{"compound": "clean Ru(0001)", "system": "reaction Co(iPr-amd)2 → Co(iPr-amd)* + iPr-amd* (Co(iPr-amd)2 = bis(N,N'-diisopropylacetamidinato)cobalt), 1.57 nm² cell", "method": "RPBE//r2SCAN+rVV10", "remark": "not checked against measurements", "reaction energy before product desorption, relative to the separated reactants, with the surface annealed [eV]": -0.21}
{"compound": "TiN(100) (clean surface)", "system": "reaction Mo(CO)6 → Mo(CO)5* + CO* at a full inhibitor layer of 2,2,6,6-tetramethyl-3,5-heptanedione (enol) (bound by Hthd → C11H19O2* + ½ H2; 1.7 per nm²), 1.78 nm² cell", "method": "optB88-vdW//r2SCAN+rVV10", "remark": "not checked against measurements; an unconfirmed saddle", "TS energy relative to separated reactants [eV]": 0.20, "ΔETS = ETS(with inhibitor) − ETS(without inhibitor), best site on each surface [eV]": 1.02}
{"compound": "amorphous HfO2 surface with an OH density of 6.7 nm⁻²", "system": "reaction Hf(NMe2)4 → HfC8H24N4(H)* (in which the surface's O-H bond parts, with what it took from the surface in brackets; Hf(NMe2)4 = tetrakis(dimethylamido)hafnium) at a full inhibitor layer of pinacolborane (bound by HBpin + H* → BC6H12O2* + H2; 3.3 per nm²), less one molecule per cell,, 1.19 nm² cell", "method": "HSE06-D3(BJ)//r2SCAN+rVV10", "remark": "not checked against measurements; one patch of a glass that a learned potential made", "energy of the adsorbed products relative to the separated reactants [eV]": -0.33}
{"compound": "methylated amorphous SiO2 (a model of SiOCH), with 2.8 Si-CH3 and 1.4 OH per nm², carrying the product of O-H* + Mo(C6H6)2 → O-Mo(C6H6)(C6H6·H)*", "system": "reaction Mo(C6H6)(C6H6·H)* + H2 → Mo(C6H6·H)(H2)* + C6H6 (with the co-reactant's H-H bond parted), 1.45 nm² cell, gas at 10 Pa", "method": "transition-state theory on r2SCAN+rVV10", "remark": "not checked against measurements; a lower path may exist; one patch of a glass that a learned potential made; the adsorbed product is no minimum; the slab may have a lower form", "log10(net TOF / s⁻¹) at 150 °C, without competing reactions": -5.8, "log10(net TOF / s⁻¹) at 250 °C, without competing reactions": -4.0, "log10(net TOF / s⁻¹) at 350 °C, without competing reactions": -2.7, "log10(net TOF / s⁻¹) at 450 °C, without competing reactions": -1.8}